1. Si-Si scission by H2O(l) (Si model cluster: SiH2(OH)-SiH(SiH3)2), microsolvated by 3 additional waters, in pure water, direct adduct-free channel: r²SCAN-D4/SMD//B3LYP-D4 (remark: this method missed its lab check) Gibbs free energy of activation ΔG‡ at 25 °C for the greatest climb from the reactants or any previously reached minimum 77.1 kJ mol⁻¹, log10(k_Eyring/s⁻¹) per bond at 25 °C in pure water -0.7
2. aqueous cleavage of the Si-O bond of Si(OSi(OH)3)2F-OSi(OH)3 (a cluster model of SiO2) by F⁻, 3 extra explicit H2O, [etchant] = 1 M, associative pathway: r²SCAN-D4/SMD//B3LYP-D4 (remark: this method missed its lab check) Gibbs free energy of activation ΔG‡ at 25 °C for the greatest climb from the reactants or any previously reached minimum 73.1 kJ mol⁻¹, decadic logarithm of the Eyring–Polanyi rate per bond in s⁻¹ at 25 °C with etchant at 1 mol dm⁻³ 0.0
3. Si-N cleavage reaction in the SiN_x wet etch by aqueous H3PO4 (model cluster Si(NH2)(OH)2-NH2), explicit solvation by 3 further H2O, 1 mol dm⁻³ etchant, associative mechanism as an alternative to the lowest route found: PBE0-D3(BJ)/SMD//B3LYP-D4 (remark: this method missed its lab check; ωB97M-V's Si-N barriers are far below those from measured etch rates) Gibbs free energy of activation ΔG‡ at 25 °C for the greatest climb from the reactants or any previously reached minimum 36.5 kJ mol⁻¹
4. HF-assisted hydrolysis of the Si-Br bond of Si(SiH3)3-Br (cluster model of halogen-etched Si) in water, 3 additional explicit water molecules, 1 M etchant, direct pathway without an adduct, not the lowest path found: PBE0-D3(BJ)/SMD//B3LYP-D4 (remark: this method missed its lab check) Gibbs free energy of activation ΔG‡ at 25 °C for the greatest climb from the reactants or any previously reached minimum 50.7 kJ mol⁻¹
5. cleavage of the Si–Si bond in the Si cluster model Si(SiH3)2(OH)-SiH3 by aqueous HF2⁻, explicit solvation by 3 further H2O, 1 mol dm⁻³ etchant, associative mechanism as an alternative to the lowest route found: PBE0-D3(BJ)/SMD//B3LYP-D4 (remark: this method missed its lab check) Gibbs free energy of activation ΔG‡ at 25 °C for the greatest climb from the reactants or any previously reached minimum 85.4 kJ mol⁻¹
6. the aqueous cleavage of the Si-O bond of Si(CH3)3-OSi(OH)3 (a cluster model of a silylated oxide or low-k film) by H2SO4, 3 further explicit waters, etchant at 1 mol/L, its parts already together, direct path with no adduct: ωB97M-V/SMD//B3LYP-D4 (remark: this method missed its lab check) Gibbs free energy of activation ΔG‡ at 25 °C for the greatest climb from the reactants or any previously reached minimum 95.0 kJ mol⁻¹, log10 of the Eyring rate constant per bond (s⁻¹) at 25 °C and 1 M preassociated etchant -3.9
7. wet-etch reaction in which HF in water breaks the Si-Si bond of silicon modeled as a Si(SiH3)2(OH)-SiH3 cluster, 2 extra explicit H2O, [etchant] = 1 M, associative pathway: PBE0-D3(BJ)/SMD//B3LYP-D4 (remark: this method missed its lab check) Gibbs free energy of activation ΔG‡ at 25 °C for the greatest climb from the reactants or any previously reached minimum 109.2 kJ mol⁻¹, decadic logarithm of the Eyring–Polanyi rate per bond in s⁻¹ at 25 °C with etchant at 1 mol dm⁻³ -6.3
8. the aqueous cleavage of the Si-Si bond of SiH2F-SiH3 (a cluster model of silicon) by HF2⁻, 3 further explicit waters, etchant at 1 mol/L, an alternative to the lowest path found, associative path: ωB97M-V/SMD//B3LYP-D4 (remark: this method missed its lab check; rough, as a constrained structure stands in for a saddle) Gibbs free energy of activation ΔG‡ at 25 °C for the greatest climb from the reactants or any previously reached minimum 70.4 kJ mol⁻¹
9. the aqueous cleavage of the Sn-O bond of Sn(OH)3-OSn(OH)3 (a cluster model of SnO2) by H2O2 (keeping its O-O bond), 3 further explicit waters, etchant at 1 mol/L, a path on which the metal first binds the new group: r²SCAN-D4/SMD//B3LYP-D4 (remark: this method missed its lab check; the metal has fewer neighbors than in many solids, so may react far more easily than its film; the metal may hold too few waters; ωB97M-V's barriers on metals are below measured ones; forms with a further bridge, which can be much lower, were left out) Gibbs free energy of activation ΔG‡ at 25 °C for the greatest climb from the reactants or any previously reached minimum 48.9 kJ mol⁻¹, decadic logarithm of the Eyring–Polanyi rate per bond in s⁻¹ at 25 °C with etchant at 1 mol dm⁻³ 4.2
10. breaking of the boron–oxygen bond of B(OH)2–OSi(OH)3, a molecular model of borosilicate glass, by solvent water, associative mechanism, in pure water, 3 extra water molecules treated explicitly: r²SCAN-D4/SMD//B3LYP-D4 (remark: this method missed its lab check) Gibbs free energy of activation ΔG‡ at 25 °C for the greatest climb from the reactants or any previously reached minimum 41.6 kJ mol⁻¹, log10(k_Eyring/s⁻¹) per bond at 25 °C in pure water 5.5
11. aqueous Si(OH)3-NHSi(CH3)3 + F⁻ reaction (Si–N cleavage, SiCN cluster model), explicit solvation by 3 further H2O, 1 mol dm⁻³ etchant, associative mechanism as an alternative to the lowest route found: ωB97M-V/SMD//B3LYP-D4 (remark: this method missed its lab check; ωB97M-V's Si-N barriers are far below those from measured etch rates) Gibbs free energy of activation ΔG‡ at 25 °C for the greatest climb from the reactants or any previously reached minimum 79.1 kJ mol⁻¹
12. HCl-induced Zr–N bond rupture in the oxidized zirconium nitride surface model Zr(OH)3-NH2 under aqueous conditions, 3 more waters included explicitly, 1 mol dm⁻³ etchant with its components already associated, metal first takes up the new ligand: LC-ωPBE-D3(BJ)/SMD//B3LYP-D4 (remark: this method missed its lab check; the metal has fewer neighbors than in many solids, so may react far more easily than its film; the metal may hold too few waters; ωB97M-V's barriers on metals are below measured ones) Gibbs free energy of activation ΔG‡ at 25 °C for the greatest climb from the reactants or any previously reached minimum 57.9 kJ mol⁻¹, log10 of the Eyring rate constant per bond (s⁻¹) at 25 °C and 1 M preassociated etchant 2.6
13. the aqueous cleavage of the Si-O bond of Si(CH3)2(OSi(CH3)3)-OSi(CH3)3 by acid hydrolysis with H3O⁺, 3 further explicit waters, etchant at 1 mol/L, direct path with no adduct: ωB97M-V/C-PCM//B3LYP-D4 (remark: this method missed its lab check; the vibrations don't confirm a saddle; probably too high, as the hydronium must stay beside the bond) Gibbs free energy of activation ΔG‡ at 25 °C for the greatest climb from the reactants or any previously reached minimum 92.7 kJ mol⁻¹, decadic logarithm of the Eyring–Polanyi rate per bond in s⁻¹ at 25 °C with etchant at 1 mol dm⁻³ -3.5
14. water-induced Si–O bond rupture in the HSQ model compound SiH3–OSiH3 in aqueous media, associative mechanism, in pure water, 3 extra water molecules treated explicitly: ωB97M-V/C-PCM//B3LYP-D4 (remark: this method missed its lab check) Gibbs free energy of activation ΔG‡ at 25 °C for the greatest climb from the reactants or any previously reached minimum 96.4 kJ mol⁻¹, log10(k_Eyring/s⁻¹) per bond at 25 °C in pure water -4.1
15. aqueous cleavage of the Sn-O bond of Sn(OH)3-OZn(OH)(H2O)2 (a cluster model of an oxide of In, Ga, Zn or Sn, such as IGZO or ITO) by HF with H3O⁺, 3 more waters included explicitly, 1 mol dm⁻³ etchant with its components already associated, metal first takes up the new ligand: PBE0-D3(BJ)/SMD//B3LYP-D4 (remark: this method missed its lab check; the metal has fewer neighbors than in many solids, so may react far more easily than its film; the metal may hold too few waters; ωB97M-V's barriers on metals are below measured ones; forms with a further bridge, which can be much lower, were left out) Gibbs free energy of activation ΔG‡ at 25 °C for the greatest climb from the reactants or any previously reached minimum 31.6 kJ mol⁻¹, log10 of the Eyring rate constant per bond (s⁻¹) at 25 °C and 1 M preassociated etchant 7.3
16. aqueous cleavage of the Si-Ge bond of Si(OSiH3)(GeH3)2-GeH3 (a cluster model of SiGe under its native oxide) by water, extra explicit H2O: 3, medium: pure water, path: associative, not the lowest found: PBE0-D3(BJ)/SMD//B3LYP-D4 (remark: this method missed its lab check; ωB97M-V's barriers for Ge and SiGe are far above those from measured etch rates) Gibbs free energy of activation ΔG‡ at 25 °C for the greatest climb from the reactants or any previously reached minimum 91.1 kJ mol⁻¹
17. the aqueous cleavage of the Si-N bond of Si(NH2)2F-NHSiH3 (a cluster model of silicon nitride) by HF, 2 further explicit waters, etchant at 1 mol/L, an alternative to the lowest path found, associative path: LC-ωPBE-D3(BJ)/SMD//B3LYP-D4 (remark: this method missed its lab check; the vibrations don't confirm a saddle; ωB97M-V's Si-N barriers are far below those from measured etch rates) Gibbs free energy of activation ΔG‡ at 25 °C for the greatest climb from the reactants or any previously reached minimum 54.6 kJ mol⁻¹
18. aqueous cleavage of the In-O bond of In(OH)2(H2O)-OSn(OH)3 (a cluster model of an oxide of In, Ga, Zn or Sn, such as IGZO or ITO) by H3PO4, 1 M etchant, 3 more waters treated explicitly, bond from the metal to the incoming group forms first: LC-ωPBE-D3(BJ)/SMD//B3LYP-D4 (remark: this method missed its lab check; the metal has fewer neighbors than in many solids, so may react far more easily than its film; the metal may hold too few waters; ωB97M-V's barriers on metals are below measured ones; forms with a further bridge, which can be much lower, were left out) Gibbs free energy of activation ΔG‡ at 25 °C for the greatest climb from the reactants or any previously reached minimum 43.9 kJ mol⁻¹, decadic logarithm of the Eyring–Polanyi rate per bond in s⁻¹ at 25 °C with etchant at 1 mol dm⁻³ 5.1
19. the aqueous cleavage of the Si-Si bond of SiH-Si across the dimer of a nine-atom cage cut from Si(100) and capped with H (a cluster model of silicon) by HF2⁻, 3 further explicit waters, etchant at 1 mol/L, associative path: ωB97M-V/C-PCM//B3LYP-D4 (remark: this method missed its lab check) Gibbs free energy of activation ΔG‡ at 25 °C for the greatest climb from the reactants or any previously reached minimum 79.6 kJ mol⁻¹, decadic logarithm of the Eyring–Polanyi rate per bond in s⁻¹ at 25 °C with etchant at 1 mol dm⁻³ -1.2
20. reaction of the HF2⁻ anion with TaO(OH)2–OTaO(OH)2 (model compound for Ta2O5) that cleaves the Ta–O linkage in water, 1 M etchant, 3 more waters treated explicitly, bond from the metal to the incoming group forms first: r²SCAN-D4/SMD//B3LYP-D4 (remark: this method missed its lab check; rough, as its top isn't a saddle; the metal has fewer neighbors than in many solids, so may react far more easily than its film; the metal may hold too few waters; ωB97M-V's barriers on metals are below measured ones; forms with a further bridge, which can be much lower, were left out) Gibbs free energy of activation ΔG‡ at 25 °C for the greatest climb from the reactants or any previously reached minimum 78.2 kJ mol⁻¹, decadic logarithm of the Eyring–Polanyi rate per bond in s⁻¹ at 25 °C with etchant at 1 mol dm⁻³ -0.9
21. the aqueous cleavage of the Ge-N bond of Ge(OH)3-NH2 (a cluster model of the oxidised surface of a nitride of Ge) by H2O2 (keeping its O-O bond), 3 further explicit waters, etchant at 1 mol/L, associative path: ωB97M-V/C-PCM//B3LYP-D4 (remark: this method missed its lab check) Gibbs free energy of activation ΔG‡ at 25 °C for the greatest climb from the reactants or any previously reached minimum 54.2 kJ mol⁻¹, decadic logarithm of the Eyring–Polanyi rate per bond in s⁻¹ at 25 °C with etchant at 1 mol dm⁻³ 3.3
22. aqueous SiH(SiH3)2-H + NH2O⁻ reaction (Si-H cleavage, Si cluster model), 3 extra explicit H2O, [etchant] = 1 M, associative pathway: ωB97M-V/C-PCM//B3LYP-D4 (remark: this method missed its lab check) Gibbs free energy of activation ΔG‡ at 25 °C for the greatest climb from the reactants or any previously reached minimum 67.5 kJ mol⁻¹, decadic logarithm of the Eyring–Polanyi rate per bond in s⁻¹ at 25 °C with etchant at 1 mol dm⁻³ 1.0
23. reaction of the HF2⁻ anion with Si(NH2)3–CH2SiH3 (model compound for SiCN) that cleaves the Si–C linkage in water, 3 extra explicit H2O, [etchant] = 1 M, associative pathway: ωB97M-V/SMD//B3LYP-D4 (remark: this method missed its lab check; probably overstates the barrier, as another protonated group would leave first) Δ‡G at 25 °C (greatest increase from the reactants or any preceding local minimum, counting those off the path) 117.7 kJ mol⁻¹, decadic logarithm of the Eyring–Polanyi rate per bond in s⁻¹ at 25 °C with etchant at 1 mol dm⁻³ -7.8, log10 of the dilute-limit bimolecular TST rate constant per bond in M⁻¹ s⁻¹ at 25 °C -3.5
24. HF-mediated Si–Ge bond scission in the SiGe model cluster SiH2(GeH3)-GeH3 in water, explicit solvation by 3 further H2O, 1 mol dm⁻³ etchant, associative mechanism as an alternative to the lowest route found: ωB97M-V/C-PCM//B3LYP-D4 (remark: this method missed its lab check; ωB97M-V's barriers for Ge and SiGe are far above those from measured etch rates) Gibbs free energy of activation ΔG‡ at 25 °C for the greatest climb from the reactants or any previously reached minimum 112.9 kJ mol⁻¹
25. the aqueous cleavage of the Si-C bond of Si(OH)3-CH2SiH3 (a cluster model of SiC or SiCO) by OH⁻, 6 further explicit waters, etchant at 1 mol/L, associative path: LC-ωPBE-D3(BJ)/SMD//B3LYP-D4 (remark: this method missed its lab check; B3LYP-D4 and ωB97M-V disagree, so the saddle may be misplaced) Gibbs free energy of activation ΔG‡ at 25 °C for the greatest climb from the reactants or any previously reached minimum 124.5 kJ mol⁻¹, decadic logarithm of the Eyring–Polanyi rate per bond in s⁻¹ at 25 °C with etchant at 1 mol dm⁻³ -9.0
26. the aqueous cleavage of the Ge-Ge bond of GeH2F-GeH3 (a cluster model of germanium) by F⁻, 3 further explicit waters, etchant at 1 mol/L, an alternative to the lowest path found, associative path: r²SCAN-D4/SMD//B3LYP-D4 (remark: this method missed its lab check; rough, as a constrained structure stands in for a saddle; ωB97M-V's barriers for Ge and SiGe are far above those from measured etch rates) Gibbs free energy of activation ΔG‡ at 25 °C for the greatest climb from the reactants or any previously reached minimum 124.8 kJ mol⁻¹
27. the aqueous oxidation of the Ge-Si bond of Ge(SiH3)(OH)2-SiH3 (a cluster model of SiGe) by H2SO5, 3 further explicit waters, etchant at 1 mol/L, its parts already together, multistep oxidation: ωB97M-V/C-PCM//B3LYP-D4 (remark: this method missed its lab check; a lower path may exist; ωB97M-V's barriers for Ge and SiGe are far above those from measured etch rates) Gibbs free energy of activation ΔG‡ at 25 °C for the greatest climb from the reactants or any previously reached minimum 93.7 kJ mol⁻¹, log10 of the Eyring rate constant per bond (s⁻¹) at 25 °C and 1 M preassociated etchant -3.6
28. Si-O bond breaking by H2O, with assistance from H2SO4, in the water-solvated Si(OSiH3)F2-OSiH3 cluster model of SiO2, with 3 extra water molecules treated explicitly, 1 mol L⁻¹ preassembled etchant, via an associative pathway: r²SCAN-D4/SMD//B3LYP-D4 (remark: this method missed its lab check) Gibbs free energy of activation ΔG‡ at 25 °C for the greatest climb from the reactants or any previously reached minimum 58.6 kJ mol⁻¹, log10 of the Eyring rate constant per bond (s⁻¹) at 25 °C and 1 M preassociated etchant 2.5
29. the aqueous cleavage of the Si-O bond of Si(OH)3-OSiH3 (a cluster model of SiO2) by H2F3⁻, 3 further explicit waters, etchant at 1 mol/L, associative path: r²SCAN-D4/SMD//B3LYP-D4 (remark: this method missed its lab check) Gibbs free energy of activation ΔG‡ at 25 °C for the greatest climb from the reactants or any previously reached minimum 49.6 kJ mol⁻¹, decadic logarithm of the Eyring–Polanyi rate per bond in s⁻¹ at 25 °C with etchant at 1 mol dm⁻³ 4.1
30. the aqueous cleavage of the Si-N bond of SiF3-NHSiH3 (a cluster model of silicon nitride) by water (helped by NH3), 3 further explicit waters, etchant at 1 mol/L, an alternative to the lowest path found, associative path: ωB97M-V/SMD//B3LYP-D4 (remark: this method missed its lab check; the vibrations don't confirm a saddle; ωB97M-V's Si-N barriers are far below those from measured etch rates) Gibbs free energy of activation ΔG‡ at 25 °C for the greatest climb from the reactants or any previously reached minimum 33.7 kJ mol⁻¹
31. Si–O bond cleavage in the low-k organosilicate cluster model Si(CH3)3–OSiH3 by two HF molecules in aqueous solution, reactants plus 3 explicit H2O, preformed etchant complex conc. 1 M, direct non-adduct route: ωB97M-V/C-PCM//B3LYP-D4 (remark: this method missed its lab check) Gibbs free energy of activation ΔG‡ at 25 °C for the greatest climb from the reactants or any previously reached minimum 100.8 kJ mol⁻¹, log10 of the Eyring rate constant per bond (s⁻¹) at 25 °C and 1 M preassociated etchant -4.9
32. aqueous cleavage of the Si-C bond of SiF-CH2 at a corner of the cage Si4(CH2)6, whose other corners bear H (a cluster model of SiC) by acid hydrolysis with H3O⁺, reactants plus 3 explicit H2O, etchant conc. 1 M, direct non-adduct route: r²SCAN-D4/SMD//B3LYP-D4 (remark: this method missed its lab check; probably too high, as the hydronium must stay beside the bond) Gibbs free energy of activation ΔG‡ at 25 °C for the greatest climb from the reactants or any previously reached minimum 180.3 kJ mol⁻¹, decadic logarithm of the Eyring–Polanyi rate per bond in s⁻¹ at 25 °C with etchant at 1 mol dm⁻³ -18.8